Within DFT (r2SCAN), the (101) facet of Zn₂CaBa₃ (space group No. 99) (outermost layer Zn, subsurface Zn and Ba and, on the other side, outermost layer BaCa, subsurface Ba) is found to have a mean E_surf of 0.54 J/m^2 and an average isotropic surface stress (positive = tensile) of 0.0 N/m. Within DFT (r2SCAN), the (0001) surface of MnNb3S6 (space group P6322) (ending in Mn over 3 S and, on the other side, ending in 3 S over 3 Nb) is found to have a mean E_surf of 0.70 J/m^2 and an average isotropic surface stress (positive = tensile) of 0.0 N/m. Within r2SCAN+U+rVV10, the (110) surface of Cs3CoCl5 (space group I4/mcm) (ending in Cs2Cl2 over Cs and, on the other side, ending in Cs over 2 Cl) is found to have a mean E_surf of 0.28 J/m^2, a position of filled surface states above the valence band edge of 0.32 eV and an average isotropic surface stress (positive = tensile) of 0.1 N/m. The (10-11) facet of Al₄NiYGe₂ (space group No. 166) (outermost layer Y, subsurface Al and, on the other side, outermost layer Al, subsurface Ge) was studied in DFT (r2SCAN), where its mean E_surf equals 1.45 J/m^2 and its average isotropic surface stress (positive = tensile) equals 1.0 N/m. The (101) facet of Sn₂Ni₂Sr (space group No. 129) (outermost layer 2 Sr, subsurface NiSn and, on the other side, outermost layer NiSn, subsurface NiSn and NiSn) was studied in DFT (r2SCAN), where its mean E_surf equals 1.06 J/m^2 and its average isotropic surface stress (positive = tensile) equals 0.9 N/m. Within DFT (r2SCAN), the (111) facet of Fe₂La₂O₇ (space group No. 227) (outermost layer 3 O, subsurface O and La₃Fe and, on the other side, outermost layer 3 O, subsurface LaFe₃) is found to have a mean E_surf of 0.60 J/m^2 and an average isotropic surface stress (positive = tensile) of 3.1 N/m. Within DFT (r2SCAN), the (0001) facet of InZnYb (space group No. 194) (outermost layer Yb, subsurface ZnIn and, on the other side, outermost layer ZnIn, subsurface Yb) is found to have a mean E_surf of 0.90 J/m^2 and an average isotropic surface stress (positive = tensile) of 0.3 N/m. The (100) facet of GaZn₂RuBa (space group No. 123) (outermost layer BaZn, subsurface RuZnGa and, on the other side, outermost layer RuZnGa, subsurface BaZn) was studied in DFT (r2SCAN), where its mean E_surf equals 1.10 J/m^2 and its average isotropic surface stress (positive = tensile) equals 1.0 N/m.